Computed values

formula & symmetry & system & method & remark & formation energy [eV] \\
\hline
SnNi2La2 & P4/mbm & neutral vacancy on the La sublattice (V(La)), 30-atom supercell, referenced to the pure elements & HSE06 hybrid DFT & doubtful: it includes the strain energy of another functional's geometry & 3.70 \\
Pt2SSe3 & - & neutral vacancy on the Pt sublattice (V(Pt)) (next to 2 S and 4 Se) in a sheet, 24-atom supercell, referenced to the pure elements & HSE06 hybrid DFT & - & 4.11 \\
TiZrMg2N4 & P2/m & neutral vacancy on the N sublattice (V(N)) (next to 3 Mg, 1 Ti and 2 Zr), 48-atom supercell, referenced to the pure elements & HSE06 hybrid DFT & doubtful: it includes the strain energy of another functional's geometry & 3.34 \\
MoW2TaSe8 & P-6m2 & neutral Li in an interstitial position (Li(i)), 36-atom supercell, referenced to the pure elements & r2SCAN meta-GGA & doubtful: it includes the strain energy of another functional's geometry & -0.50 \\